Computed values

With r2SCAN ΔSCF on r2SCAN+rVV10 geometries, we obtain for an F atom (in C5HF6O2; bonded to C; F-C 1.31 Å; one of 2 alike) of reacted hexafluoroacetylacetone (enol) (split into C5HF6O2 (on Ga and N) and H (on N)) on pristine GaN(101̄0) (coverage 1.01 × 10¹⁴ cm⁻²) (remark: its lab check passed, but had no case like this; other products may be lower) a core-level F 1s binding energy (from the vacuum level of the adsorbate-free surface, calibrated to one measured line) of 693.63 eV.
Calculations on an In atom (bonded to 6 O; 3.97 Å from the defect) at interstitial H (charge -1; as H on metal; nearest metals In at 1.8 Å, In at 1.9 Å, In at 2.9 Å, In at 3.0 Å and Ga at 3.7 Å) in non-crystalline In-Ga oxide of metal composition In:Ga = 2:1 with LAK on r2SCAN geometries (remark: such values missed their lab check, which had only other elements; a learned potential made the glass; usually not the lowest form at this charge) yield a quadrupole coupling C_Q of ¹¹⁵In of 245 MHz.
Calculations on a surface Co atom (bonded to 9 Co, and to N and 2 Si of the adsorbate; level with the adsorbate-free surface's top heavy atom) beside intact adsorbed trisilylamine on bare (0001)-oriented cobalt surface (coverage 1.19 × 10¹⁴ cm⁻²) with RPBE ΔSCF on r2SCAN+rVV10 geometries (remark: its lab check passed, but had no case like this; its calibration, in a metal, may not carry over; at best metastable, as a reacted form is lower; about the mean of a spin-split line) yield a core-level Co 2p3/2 binding energy (from the Fermi level, calibrated to one measured line) of 778.22 eV.
With HISS, we obtain for a P-for-Si substitution adjacent to a Si vacancy in 4H-SiC (h and k Si sites, moment 2 μB for q = +1 and 3 μB for q = 0, metastable structure for q = +1) (remark: the same atoms are lower as another defect; may be a broken-symmetry spin state; the spin is unsure) a mass-weighted displacement ΔQ between the charge states (+1/0) of 0.88 amu^½ Å and a largest displacement of an atom between the charge states (+1/0) of 0.13 Å.
Calculations on CoCp2 adsorbed on AlN(0001), with NH2 on three in four of the top Al atoms and NH3 on the rest (coverage 1.00 per nm², intact) with HSE06-D3//r2SCAN+rVV10 (remark: not checked against measurements; the slab has an unscreened polarization field) yield an adsorption energy (negative if bound) of -0.53 eV.
Calculations on a Cl atom (in AlCl2; bonded to Al, and to Hf of the surface) of reacted AlCl3 (split into AlCl2 (on Hf and O) and Cl (on Hf)) on bare m-HfO₂(001) surface (coverage 0.95 × 10¹⁴ cm⁻²) with HSE06 ΔSCF on r2SCAN+rVV10 geometries (remark: its lab check passed, but had no case like this; the surface is metastable, as it has a lower form; other products may be lower) yield a core-level Cl 2p3/2 binding energy (from the vacuum level of the adsorbate-free surface, calibrated to one measured line) of 204.39 eV.
Calculations on a C atom (in C4H10GaO3; bonded to 2 H, C and Ga; C-C 1.54 Å, C-Ga 1.97 Å) of the adsorbed product of the step O-GaEt2* + O3 → O-GaEt(CH2CH2-OOOH)* (earlier: GaEt3 binds at O-H and loses Et as C2H6) on hydroxylated β-Ga2O3(010), with 5.8 terminal OH and 5.8 bridging OH per nm² (coverage 0.73 per nm²) with HSE06 ΔSCF on r2SCAN+rVV10 geometries (remark: its lab check passed, but had no case like this; the product may have lower forms) yield a core-level C 1s binding energy (from the vacuum level of the adsorbate-free surface, calibrated to one measured line) of 288.60 eV.
With DD-r2SCAN, we obtain for C on Si's site next to Ge on Si's site in α-quartz SiO2 [P3221] (net spin 1 μB at charge -1 and 0 μB at charge -2) (remark: one charge is never the lowest (negative U); the same atoms are lower as another defect) a mass-weighted displacement ΔQ between the charge states (-1/-2) of 5.12 amu^½ Å and a largest displacement of an atom between the charge states (-1/-2) of 0.53 Å.
Calculations on an O atom (bonded to 2 In and 1 Ga; 3.22 Å from the defect) at an O vacancy holding one H (charge -1; as H on metal; the missing O was bonded to 1 In, 1 Ga and 2 Zn; nearest metals Zn at 1.8 Å, Zn at 1.9 Å, Ga at 2.1 Å, In at 2.4 Å and In at 3.4 Å) in amorphous In-Ga-Zn oxide (In:Ga:Zn = 2:3:1) with LAK on r2SCAN geometries (remark: such values missed their lab check; a learned potential made the glass; metals trap two of the electrons, and in HSE06 such forms are almost never as stable as charge +1) yield a quadrupole coupling C_Q of ¹⁷O of 5.26 MHz.
With rev-vdW-DF2, we obtain for an ordered monolayer of the thiol C12H23F3S (R-SH → RS* + H*, R = 12,12,12-trifluorododecyl, H* on a surface anion) on unpassivated (110) face of rutile-structured TiO₂ (2-molecule cell, 3.49 molecules/nm²) (remark: this kind of calculation missed its lab check; sensitive to the slab's thickness; such changes were mostly too negative) a change in work function on coating (the step in the vacuum level, with no band bending) of 0.50 eV.
Calculations on the recoil ejection of Al from the surface of rearranged amorphous Al₂O₃ with F (kick along the outward normal to Al, 3 Al-O and 1 Al-F bonds to the surface, 2.74 Å below the highest atom, 1.11 nm² cell at 0 K, one trajectory at 20.64 eV recoil) with r2SCAN molecular dynamics (remark: a learned potential made the glass) yield a greatest force pulling the Al back of 6.56 eV/Å, a rise of the Al at the greatest force of 1.88 Å, an angle of its flight from the normal (as the Al comes clear) of 3 degrees, a kinetic energy of its lateral motion (as the Al comes clear) of 0.01 eV, a kinetic energy of the slab (as the Al comes clear) of 1.70 eV and a largest displacement in the slab (as the Al comes clear) of 0.96 Å.
Calculations on iron cluster containing 3 atoms, supported on silver(111) (most favorable adsorption geometry found, cluster unreacted with the surface) with r2SCAN+rVV10 (remark: this method missed its lab check) yield a binding energy per atom against isolated adatoms (positive if bound) of 0.65 eV, an energy to detach one atom as an isolated adatom of 1.49 eV, an energy per atom relative to the bulk metal of 1.82 eV and a binding energy per atom against free atoms (positive if bound) of 3.07 eV.
Calculations on Pca2_1 Hf₀.₅Zr₀.₅O₂:(Ga,Sc) with 3.12% Ga and 3.12% Sc on the cation sublattice and 1.56% charge-compensating V_O on the O sublattice (zero external stress, one Hf₁₅Zr₁₅GaScO₆₃ SQS supercell, one domain, index 1 for the long axis and 3 for the polar axis, pointing along P relative to fluorite) with r2SCAN+rVV10 yield a clamped-ion piezoelectric constant e33 of 0.60 C/m², an internal-strain part of the piezoelectric constant e33 of -1.89 C/m² and a clamped-ion elastic constant C33 of 439 GPa.
With r2SCAN+rVV10, we obtain for the reaction PH2* + H* → PH* + H2(g) (elimination from an adsorbed fragment; the group's H leaves with the other site's H) at neighbouring atoms of two dimers in one row (Ge-PH2 and Ge-H) on Ge(001)-(2×1):H surface, apart from the reacting sites (2.56 nm² surface cell) a H-H distance at the transition state (a bond that the reaction forms) of 0.76 Å, a P-H distance at the transition state (a bond that the reaction breaks) of 2.51 Å, a Ge-H distance at the transition state (a bond that the reaction breaks) of 2.62 Å and a lower bound on the transition state's imaginary frequency of 146 cm-1.
With RPBE, we obtain for P diffusion along the Σ5 (310)[001] symmetric tilt grain boundary in bcc Mo (remark: the same calculation in r2SCAN missed its lab check) an activation energy including any defect formation (along [001]) of 1.63 eV, an activation energy including any defect formation (along [1-30]) of 1.63 eV, an activation energy in the easiest direction minus the bulk's of -1.98 eV and an activation energy in the easiest direction minus the bulk's, plus the segregation energy of -3.54 eV.
With RPBE//r2SCAN+rVV10, we obtain for the reaction AlMe2(OiPr) → AlMe(OiPr)* + Me* (dissociative adsorption) on bare wurtzite ZnO(10-10) (1.34 nm² cell) (remark: r2SCAN+rVV10 missed its lab check on barriers) an activation barrier (from the adsorbed state) of 0.16 eV, a transition-state energy (relative to the separated reactants) of -1.28 eV and a reverse barrier of 0.68 eV.